At the rev-vdW-DF2 level, the reaction MoCp(NH)* + H* → Mo(NH)* + CpH* on Mo/N-terminated β-Mo2N(001) (remark: the saddle is only one stage's, and another may be higher; the barrier may be too low, as DFT didn't follow the whole path; DFT didn't follow the whole path; the saddle is mainly another motion than the bond's breaking) shows a length of the breaking Mo-C bond in the transition state of 3.22 angstrom, a carbon-hydrogen distance in the activated complex (bond being formed) of 1.15 angstrom, a modulus of the imaginary harmonic frequency of the transition structure on a rigid slab of 41 cm-1, a transition-state net Bader charge of the adsorbate of -0.66 e and a ZPE(TS) − ZPE(reactant state) of 0.03 eV.

According to rev-vdW-DF2, Mo(CO)(NO)* → Mo(NO)* + CO* on Mo(110) has a length of the breaking Mo-C bond in the transition state of 2.74 angstrom, a modulus of the imaginary harmonic frequency of the transition structure on a rigid slab of 136 cm-1, a transition-state net Bader charge of the adsorbate of -1.95 e and a ZPE(TS) − ZPE(reactant state) of 0.01 eV.

At the rev-vdW-DF2 level, the reaction Mo(cyclo[CCHCHCHCHCH])* → Mo* + cyclo[CCHCHCHCHCH]* on Si-terminated tetragonal MoSi2(112) (remark: DFT didn't follow the whole path) shows a length of the breaking Mo-C bond in the transition state of 2.37 angstrom, a modulus of the imaginary harmonic frequency of the transition structure on a rigid slab of 73 cm-1, a transition-state net Bader charge of the adsorbate of -0.41 e and a ZPE(TS) − ZPE(reactant state) of -0.05 eV.